Calculated properties

Crystal, Space group, System, Method, Remark, Result
InCu2SiS4, I-42m, using the AuCu2SiS4 cell parameters, DFT-LDA, -, density of electronic states g(E) within roughly 0.2 eV on either side of the Fermi level 0.238 states/eV per atom
Ca2Pd4SiGeBi2, Amm2, -, HSE06 hybrid DFT, -, density of electronic states g(E) within roughly 0.2 eV on either side of the Fermi level 0.366 states/eV per atom
WFe2, Fd-3m, -, DFT-LDA, -, density of electronic states g(E) within roughly 0.2 eV on either side of the Fermi level 1.488 states/eV per atom; spin polarisation in the vicinity of the Fermi level 9.79 %; highest spin magnetic moment among all atomic sites 1.077 Bohr magnetons
ZrNi2Sn, P6_3/mmc, -, r2SCAN meta-GGA, -, density of electronic states g(E) within roughly 0.2 eV on either side of the Fermi level 0.654 states/eV per atom
PtAg3, Pm-3m, +3% [111] uniaxial strain, MS-PBEl, -, density of electronic states g(E) within roughly 0.2 eV on either side of the Fermi level 0.308 states/eV per atom; elastic strain energy 6.271 meV per atom; σ_uniaxial (tensile > 0) 4.420 GPa
MgYSn2, P4/mmm, "[001], [110] shear strain component = +1.5%", SCAN, -, density of electronic states g(E) within roughly 0.2 eV on either side of the Fermi level 0.435 states/eV per atom; ⟨v_F⟩ 7.554 10⁵ m/s; elastic strain energy 0.551 meV per atom; shear component of the stress tensor 0.472 GPa
NbHfTaC3, Imm2, using the VHfTaC3 cell parameters, HSEsol, -, density of electronic states g(E) within roughly 0.2 eV on either side of the Fermi level 0.224 states/eV per atom
CaPt3Cu2, P6/mmm, -, GGA-PBEsol, doubtful, density of electronic states g(E) within roughly 0.2 eV on either side of the Fermi level 0.566 states/eV per atom